DFT results

* Ca-doped antipolar orthorhombic Pbca ZrO2 with 3.12% Ca on the cation sites and 1.56% charge-compensating O vacancies on the O sites, film constrained in plane to the (001) net of the polar phase, biaxially strained by +2%, own lowest-energy orientation, alloy modeled by one Zr31CaO63 SQS: PBEsol (remark: not checked against measurements) smallest of the three pseudocubic lattice parameters 4.952 Å, intermediate pseudo-cubic cell parameter 5.156 Å, longest pseudocubic lattice parameter 5.364 Å
* Mo(110) with half a monolayer of O adsorbed at three-fold hollows in a (2×1) pattern, O atom (bonded to C, and to 2 Mo of the surface) of intact adsorbed CF3COOH, at a coverage of 0.89/nm²: r²SCAN on r²SCAN+rVV10 geometries (remark: at best metastable, as a reacted form is lower) Bader charge on O in the ground state -1.25 e, QTAIM charge of O in the presence of the core hole, including the hole's charge -0.78 e, extra electrons in the adsorbate's Bader volumes with the core hole relative to the ground state (overestimate of charge transfer) 0.68
* the gas-phase dissociation TiFCl3⁻ → TiFCl2 + Cl⁻: ωB97M-V//ωB97X-D3(BJ) (remark: not checked against measurements; unsure, as CCSD(T) disagrees) ΔE_diss(0 K) 3.00 eV
* amorphous Ta2O5 with 4.7 OH per nm², reaction O-[C3H9Si]* + MoO2Cl2 → O-MoOCl2(O[C3H9Si])* at a full inhibitor layer of (dimethylamino)trimethylsilane (bound by SiMe3(NMe2) + H* → SiC3H9* + C2H7N; 3.9 per nm²), less one molecule per cell,, 1.27 nm² cell: HSE06-D3(BJ)//r²SCAN+rVV10 (remark: not checked against measurements; one patch of a glass that a learned potential made; the slab has a lower form) ETS − E(separated reactants) 1.21 eV, activation energy from the adsorbed state 2.11 eV, reaction energy to the adsorbed products, relative to the separated reactants -0.48 eV